Crystal & Symmetry & Case & Functional & Remark & Result \\
\hline
cubic Rh & Fm$\bar{3}$m & A-step kink (close-packed edge, square microfacet) on (111) terraces, vicinal (15 13 23), no reconstruction, kink-kink distance 12.0 Å, terrace width 8.7 Å, Rh atom with CN = 8 (r$_{cut}$ = 3.20 Å) & DFT (PBEsol) & - & z − z$_{bulk}$ (z along the outward normal of the vicinal surface) -0.11 angstrom; average bond length change relative to bulk -1.2 %; centre of the occupied d band (ε$_{d}$ − E$_{F}$) -2.47 eV \\
hydrogenated amorphous silicon carbonitride (SiCN:H) with 21% H (modelled as Si46N32C26H28) & - & reaction Si-N + H2 → Si-H + H-N of one molecule with one Si-N bond, at one 1.79 Å bond picked as typical, with the attacked Si bonded to 4 N, and the leaving N to 3 Si at angles of 115° and 124° to the bond & r2SCAN on r2SCAN+rVV10 geometries & barely checked against measurements; the glass is a bond-switching model; this glass's gap and easiest reactions may be those of defects; probably about 0.2 eV too low, to judge by coupled cluster on molecules & TS energy (relative to the isolated molecule and bare glass) 2.53 eV; transition-state energy above the molecule's lowest state beside the bond 1.96 eV \\
subsurface P_i in WSi$_{2}$(112) (tetragonal, Si termination) & - & 1.2 phosphorus atoms per nm², in the most stable of the sites lying 2.15 to 4.3 Å under the surface & rev-vdW-DF2 & metastable, as a structure with a displaced host atom lies over 1 eV lower & vertical position of P above the clean surface's outermost atoms -4.03 angstrom; minimum P–Si interatomic distance 2.10 angstrom; minimum P–W interatomic distance 2.19 angstrom; net Bader charge of P -1.32 e \\
gas-phase proton-transfer reaction MoCl$_{5}$ + PH$_{3}$ → Mo(PH$_{2}$)Cl$_{4}$ + HCl & - & - & r2SCAN-D4//ωB97X-D3(BJ) & the same calculation in ωB97M-V missed its lab check on activation energies & 298 K activation enthalpy for the doublet channel measured from the separated-reactant asymptote 48.9 kJ mol⁻¹ \\
WCl$_{6}$ on Si(111) terminated by one H atom per surface Si atom & - & non-dissociative adsorption, θ = 0.87 nm⁻² & r2SCAN+rVV10 & the gap nearly closes, so it's sensitive to the cell and method & sum of the net atomic Bader charges over the adsorbate -0.18 e; E$_{vac}$(after adsorption) − E$_{vac}$(before adsorption) 0.63 eV \\
cubic diamond (C) & - & substitutional Au impurity (AuC), net spin moment: 2 μB for charge +1, 3 μB for charge 0 & hybrid DFT (HSE06) & the spin is unsure & generalized coordinate change ΔQ, charge states +1/0 1.12 amu^½ Å; max. atomic displacement, +1/0 0.08 angstrom \\
the reaction SiH2I2* → SiH2I* + I* on Si-terminated PtSi(011) (axes b < a < c) precovered with 4.4 PF3 per nm² & - & 1.58 nm² cell & r2SCAN+rVV10//rev-vdW-DF2 & the same calculation in rev-vdW-DF2 missed its lab check on clean surfaces' barriers; the layer has a lower arrangement that the search missed; the surface itself rearranges; the layer rearranges into a higher form than its reference, and a lower one may exist; the search may have missed a lower arrangement of the layer; any barrier to entering the layer is left out & TS energy vs. gas-phase reactant 0.13 eV \\
the second transition state in the aqueous cleavage of the Si-O bond of Si(CH3)(OH)2-OSiH3 (a cluster model of a low-k organosilicate) by acid hydrolysis with H3O⁺ & - & 2 further explicit waters, etchant at 1 mol/L, associative path; at this point: Si-O breaks and H transfer & ωB97M-V/SMD//B3LYP-D4 & - & Wiberg index of the scissile Si–O bond to the leaving group 0.22; intrinsic atomic orbital (IAO) charge on the Si center 1.81 e; net atomic charge of the leaving O from IAO population analysis -0.83 e \\
otherwise H-covered 4H-SiC(11-20) & - & reaction H(g) + CH3* → CH4(g) (abstraction by a radical) at a surface Si atom, a neighbouring C bears H, 1.07 nm² cell & HSE06-D3(BJ)//r2SCAN+rVV10 with a ωB97M-V cluster correction & not checked against measurements & reactant adsorption energy (negative if bound) 0.03 eV; reaction energy from separated reactants to separated products -0.78 eV; energy of the adsorbed products relative to the separated reactants, before desorption -0.92 eV; energy cost of desorbing the gaseous product from the surface 0.14 eV \\
diffusion of the interstitial B in bulk C11b MoSi2 & - & - & RPBE & not checked against measurements & E$_{m}$ 1.80 eV \\
m-HfO$_{2}$ & - & Ta–Mg complex (TaHf–MgHf), charge 0, spin 1/2, about C1 symmetry, nucleus: Mg with 6 O at 2.01 to 2.25 Å, part of the defect, 2.16 Å from the atom with the most spin & hybrid DFT (HSE06) & this charge is never the stable one; the isotropic part lacks core polarization & principal value of A(²⁵Mg) with the lowest magnitude 1.54 MHz; ²⁵Mg principal hyperfine coupling constant of intermediate magnitude 2.28 MHz; ²⁵Mg principal hyperfine coupling constant of largest magnitude 2.31 MHz \\
alpha-quartz GeO$_{2}$ & P3$_{1}$21 & H–Al complex ($\mathrm{H_{i}}$–$\mathrm{Al_{Ge}}$), charge 0, C1 symmetry, atom: the defect's H, with 1 O as neighbours & DFT (r2SCAN) & - & d(H···O) to the closest acceptor that O–H points towards 2.1 angstrom; R(O···O) to the nearest acceptor faced by the O–H group 3.08 angstrom; donor–hydrogen–acceptor angle for O–H and the nearest acceptor it faces (O) 178 deg \\
the reaction CH3NCH2* → CH3N* + CH2* on Al/Cu-terminated θ-CuAl2(101) & - & - & harmonic transition-state theory on rev-vdW-DF2 & this method missed its lab check on barriers & log10 of the forward rate constant in s⁻¹ at 200 °C -1.6; log10 of the forward rate constant in s⁻¹ at 300 °C 1.1; log10 of the forward rate constant in s⁻¹ at 400 °C 3.0; log10 of the backward rate constant in site⁻¹ s⁻¹ at 300 °C and unit coverages -2.0; log10 of the reactive uptake coefficient per gas-surface collision at T = 300 °C -3.6 \\
gaseous CuCp(SMe2) & - & name: (cyclopentadienyl)(dimethyl sulfide)copper & G0W0@ωB97X-D3(BJ)//ωB97X-D3(BJ) & not checked against measurements & E$_{B}$ of occupied level 19 (numbered from the HOMO, degenerate levels grouped) 25.8 eV; E$_{B}$ of occupied level 20 (numbered from the HOMO, degenerate levels grouped) 25.9 eV \\
7-cation-layer free-standing (0001) slab of hexagonal wurtzite AlN (P63mc) & - & 2×2 cell, 3 pairs of OH⁻ (+ face) and H⁺ (− face), 1 Al → La per 33 Å² cell, dopants in the outermost cation plane at the + face & r2SCAN+rVV10 & not checked against measurements; includes a lasting rearrangement of the host; sensitive to the arrangement of H & change in the vacuum level difference across the slab relative to the undoped slab (positively polarised face minus negatively polarised face) -0.77 eV \\
reaction [Cr(C$_{6}$H$_{5}$O$_{7}$)(H$_{2}$O)$_{3}$](aq) ⇌ [Cr(C$_{6}$H$_{5}$O$_{7}$)(OH)(H$_{2}$O)$_{2}$]⁻(aq) + H⁺(aq) & - & ligand, in any protonation state: citrate & r2SCAN-D4/SMD//B3LYP-D4 with no outer waters and a literature proton hydration energy & the same calculation in ωB97M-V/SMD missed its lab check; the method's mean absolute error on like measurements is 4.0 log units & dissociation constant (pKa, 25 °C) 5.9 \\
the reaction Ru(dmbd)(CO)3* → Ru(CO)3* + dmbd* on Al-terminated RuAl(100) precovered with 16.1 H per nm² & - & 1.61 nm² cell, dmbd: 2,3-dimethylbutadiene & harmonic transition-state theory on optB88-vdW//rev-vdW-DF2 & the same calculation in rev-vdW-DF2 missed its lab check on clean surfaces' barriers; DFT didn't follow the whole path; may be too fast, as any rise to the separated fragments isn't counted & log10 of the forward rate constant in s⁻¹ at 200 °C 10.0; log10 of the forward rate constant in s⁻¹ at 300 °C 10.4; log10 of the forward rate constant in s⁻¹ at 400 °C 10.8; log10 of the reactive uptake coefficient at 300 °C, excluding site blocking by the layer 0.0 \\
gaseous Zr(SiH3)(OMe)3 & - & name: trimethoxo(silyl)zirconium & G0W0@ωB97X-D3(BJ)//ωB97X-D3(BJ) & not checked against measurements & E$_{B}$ of occupied level 13 (numbered from the HOMO, degenerate levels grouped) 37.2 eV \\
bilayer of GaSe-type Ga2SeTe (Te-Ga-Ga-Se from the bottom) on ZrSe2 midway between AbC AbbA and AbC BccB stacking & - & site order bottom to top, uppercase = anion, coherently strained layers & optB86b-vdW & not checked against measurements; rough, as the gap is nearly or fully closed; sensitive to the choice of valence shells & energy relative to AbC AbbA stacking 25.14 meV per unit cell; spacing of the atomic planes bounding the van der Waals gap 3.339 angstrom \\
(0001) face of β-Si$_{3}$N$_{4}$ bearing 6.0 NH$_{2}$ and 6.0 NH per 100 Å² & - & reaction N-H* + BF3 → N-BF2* + HF (first ligand exchange), periodic cell with a 1.50 nm² cross section & transition-state theory on rev-vdW-DF2//r2SCAN+rVV10 & r2SCAN+rVV10 missed its lab check on barriers; a lower path may exist & common logarithm of the reaction rate in s⁻¹ per open site under 1 Torr of reactant gas at 300 °C -1.1; common logarithm of the reaction rate in s⁻¹ per open site under 1 Torr of reactant gas at 400 °C -0.8; common logarithm of the rate coefficient in s⁻¹ for reaction from the adsorbed state at T = 100 °C -7.6; common logarithm of the rate coefficient in s⁻¹ for reaction from the adsorbed state at T = 200 °C -3.3; common logarithm of the rate coefficient in s⁻¹ for reaction from the adsorbed state at T = 300 °C -0.5; common logarithm of the rate coefficient in s⁻¹ for reaction from the adsorbed state at T = 400 °C 1.4 \\
c-BN & - & C–C complex (CN–CB), charge +1, spin 1/2, about Cs symmetry, nucleus: N with 1 C at 1.52 Å and 3 B at 1.58 to 1.60 Å, 2.43 Å from the atom with the most spin & r2SCAN on HSE06 geometries & in a test radical the isotropic part was over 25% off the all-electron value & ¹⁴N isotropic hyperfine coupling constant 3.18 MHz; axial part b of the ¹⁴N hyperfine interaction (A∥ = a$_{iso}$ + 2b) 1.76 MHz \\
B/P co-doped amorphous silica (3 B and 2 P per 14 Si, Si$_{28}$B$_{6}$P$_{4}$O$_{75}$ supercell) & - & reaction Si-O + CH3OH → Si-OCH3 + H-O of one molecule with one Si-O bond, site selected as typical, Si–O distance 1.61 Å, first shell of 4 O for the attacked Si and 2 Si for the leaving O, Si–O–Si = 137° & PBE0-D3(BJ) on r2SCAN+rVV10 geometries & the glass is a bond-switching model & computed Γ-point band gap of the cell before the molecule is introduced 7.73 eV; computed E$_{g}$ (supercell, Γ, pre-reaction complex) 7.30 eV; computed band gap E$_{g}$ of the simulation cell (Γ point, product) 7.79 eV \\
cubic CoSi$_{2}$ & Fm$\bar{3}$m & added In atom, kick-out configuration on an Si site & DFT (r2SCAN) & - & off-site displacement of In relative to the nearest Si site of the defect-free lattice 0.04 angstrom \\
ZrSSe (Se-Zr-S upward) on SnSe$_{2}$, AbC BaC stacked heterobilayer & - & site order bottom to top, uppercase = anion, coherently strained layers & r2SCAN+rVV10 & not checked against measurements & computed E$_{gap}$ 1.04 eV \\
rutile GeO2 (P42/mnm) with Zr on 4.17% of the Ge sites (1.5×10²¹ cm⁻³) & - & periodic array of neutral dopants, at the undoped r2SCAN lattice, no spin-orbit coupling & DFT (r2SCAN) & not checked against measurements & host-core-aligned shift of the valence band maximum (VBM) with doping -0.009 eV; valence-band-edge spectral weight after doping 99 %; Zr character at the top of the valence band 0.1 %; host-core-aligned shift of the conduction band minimum (CBM) with doping 0.229 eV; Bloch character retained by the conduction band edge 92 %; zirconium character of the conduction band edge 0.4 % \\
breaking of the Si-N bond of the SiN_x model cluster Si(NH$_{2}$)(OH)$_{2}$-NHSiH$_{3}$ by the H$_{3}$PO$_{4}$/H$_{3}$O⁺ pair in water & - & associative route in 1 M pre-associated etchant with 3 extra explicit solvent waters & ωB97M-V/SMD//B3LYP-D4 & this method missed its lab check; the change with temperature is unreliable; probably overstates the barrier, as another protonated group would leave first; ωB97M-V's Si-N barriers are far below those from measured etch rates & effective activation Gibbs energy at 80 °C (maximum rise above the lowest preceding minimum, reactants included) 18.2 kJ mol⁻¹; log10 of the per-bond transition state theory rate in s⁻¹ at 80 °C with 1 M preformed etchant complex 10.2; effective activation Gibbs energy at 160 °C (maximum rise above the lowest preceding minimum, reactants included) 18.9 kJ mol⁻¹; log10 of the per-bond transition state theory rate in s⁻¹ at 160 °C with 1 M preformed etchant complex 10.7 \\
P absorbed interstitially just under the (111) surface of Pt & - & 2.1 phosphorus atoms per nm², in the most stable of the sites lying up to 2.15 Å under the surface & r2SCAN+rVV10 on rescaled rev-vdW-DF2 geometries & the same calculation in rev-vdW-DF2 missed its lab check on pure metals & incorporation energy of P with μ_P = E(PH$_{3}$) − 3/2 E(H$_{2}$) (gas-phase molecules, negative when exothermic) -1.48 eV; energy referenced to phosphorus adsorbed on the surface 1.01 eV \\
Y,H-codoped polar orthorhombic ZrO$_{2}$ (Pca2₁) with Y on 3.12% of cation sites and H on 1.56% of anion sites & - & stress-free, Zr$_{31}$YO$_{63}$H SQS supercell, one configuration & r2SCAN+rVV10 & not checked against measurements & ε$_{∞}$ (mean) 5.04 \\
amorphous In-Ga oxide (In:Ga = 2:1) & - & O atom (bonded to 3 In; 3.09 Å from the defect) at an O vacancy (charge +2; the missing O was bonded to 1 In and 2 Ga; nearest metals Ga at 2.6 Å, In at 2.7 Å, In at 2.9 Å, Ga at 2.9 Å and Ga at 3.5 Å) & LAK on r2SCAN geometries & such values missed their lab check; a learned potential made the glass; includes a lasting rearrangement of the glass & nuclear quadrupole coupling constant C_Q of ¹⁷O 4.63 MHz \\
amorphous In-Ga-Zn oxide (In:Ga:Zn = 10:1:1) & - & Ga atom (with a share of the trapped electrons; neighbours O at 1.82, 1.85 and 1.88 Å; nearest metal In at 2.69 Å; 4.02 Å from the defect) at interstitial H (charge -1; as a hydroxyl; nearest metals In at 2.6 Å, In at 2.6 Å, In at 2.8 Å, In at 2.9 Å and Zn at 2.9 Å) & LAK ΔSCF on r2SCAN geometries & not checked against measurements; a learned potential made the glass; metals trap two of the electrons, and in HSE06 such forms are almost never as stable as charge +1; includes a lasting rearrangement of the glass; without the cell's charged background, about 0.2 eV higher per unit of positive charge & Ga 2p core-level shift (CLS) from the mean Ga binding energy in the pristine film -0.44 eV \\
amorphous In-Ga-Zn oxide (In:Ga:Zn = 1:2:1) & - & In atom (bonded to 5 O; 3.55 Å from the defect) at an O vacancy with one H 3.9 Å away (charge -1; as H on metal; the missing O was bonded to 1 In, 2 Ga and 1 Zn; the metals nearest to the vacant site are Ga at 1.8 Å, In at 2.0 Å, In at 2.2 Å, Zn at 2.5 Å and In at 3.2 Å) & HSE06 on r2SCAN geometries & such values missed their lab check, which had only other elements; a learned potential made the glass; the structure isn't a minimum in HSE06; metals trap two of the electrons, and in HSE06 such forms are almost never as stable as charge +1 & ¹¹⁵In quadrupolar coupling constant C_Q 330 MHz \\
a free-standing (010) film of 6 cation layers cut from non-polar orthorhombic (Pbcn) ZrO2 & - & indexed on a 5.0 × 5.6 × 5.2 Å cell, with 1 H2O taken up on each face per 26 Å² cell & r2SCAN on r2SCAN+rVV10 geometries & not checked against measurements & parent-crystal ΔE vs. bulk monoclinic (P21/c) 125.9 meV per cation \\